First-principles data

Crystal & Case & Theory & Remark & Result \\
\hline
a-SiO₂ (4.1 OH/nm²) & bis(ethylcyclopentadienyl)ruthenium adsorbed on a full inhibitor layer of bis(dimethylamino)dimethylsilane (bound by SiMe2(NMe2)2 + H* → SiC4H12N* + C2H7N; 2.1 per nm²), slab cell with a surface area of 1.45 nm² & ωB97M-V//r2SCAN+rVV10 & not checked against measurements; one patch of a glass that a learned potential made; the slab has a lower form & non-dissociative adsorption energy (negative if bound) -0.91 eV \\
gas-phase dissociation SnH3(tBu)⁺ → SnH3 + tBu⁺ & - & ωB97M-V//ωB97X-D3(BJ) & not checked against measurements & energy change on dissociation at 0 K 0.90 eV \\
4H-SiC(0001), with one OH on each top Si atom & N atom (in C5H9N2, which has no bond to the surface; bonded to 3 C; one of 2 alike) of reacted 1,3-dimethylimidazol-2-ylidene (turned into C5H9N2 (with H from the slab, with no bond to the surface)), coverage 1.02 per nm² & r2SCAN ΔSCF on r2SCAN+rVV10 geometries & an idealized termination; other products may be lower; less sure, as electrons probably drifted into a level that the hole pulls down & N 1s binding energy (referenced to the vacuum level of the adsorbate-free surface, calibrated to one measured line) 407.55 eV \\
hydroxylated α-Al2O3(0001), with 15.3 bridging OH per nm² & C atom (in C9H24HfN3; bonded to 3 H and C; one of 3 alike) of the adsorbed product of the step O-H* + Hf(NEtMe)4 → O-Hf(NEtMe)3* + HNEtMe, coverage 0.73 per nm² & r2SCAN on r2SCAN+rVV10 geometries & the product may have lower forms & ground-state Bader charge of C -0.01 e; atoms-in-molecules (AIM) charge on C with the core vacancy present and its charge counted -1.08 e; increase in the adsorbate's Bader electron population with the core hole (an overestimate of the charge transfer) 0.09; spread of initial-state C 1s binding-energy shifts over like sites (maximum minus minimum) 0.14 eV \\
Si(100)-(2×1), with one OH and one H on each dimer, and every OH on the same side of the row & reaction O-H* + SiH2(NEt2)2 → O-SiH2(NEt2)* + HNEt2 (first ligand exchange), 1.18 nm² cell & RPBE//r2SCAN+rVV10 & r2SCAN+rVV10 missed its lab check on barriers & overall barrier height, largest energy difference between any state and a later, higher one, counting desorption 0.94 eV \\
amorphous-phase InGaZnO₄ & O atom (bonded to 2 Ga and 1 Zn; 3.66 Å from the defect) at interstitial H (charge +1; as a hydroxyl; nearest metals Zn at 2.5 Å, Zn at 2.5 Å, In at 2.6 Å, Zn at 2.7 Å and Ga at 3.1 Å) & LAK on r2SCAN geometries & such values missed their lab check; a learned potential made the glass; includes a lasting rearrangement of the glass & ¹⁷O quadrupolar coupling constant C_Q 4.78 MHz \\
gaseous PF5 & name: phosphorus pentafluoride & ωB97X-D3(BJ) & - & Hirshfeld charge of the phosphorus atom 0.61 e; lowest net atomic charge on F from Hirshfeld population analysis -0.16 e; most positive F net atomic charge by Hirshfeld partitioning -0.10 e \\
the reaction Ru(cyclo[CCHCHCHCHCH])(chd)* → Ru(chd)* + cyclo[CCHCHCHCHCH]* on Ru(0001) & chd: 1,3-cyclohexadiene & optB88-vdW//rev-vdW-DF2 & this method puts whole depositions too far uphill & reaction energy E_rxn, non-interacting separate adsorbates 0.27 eV \\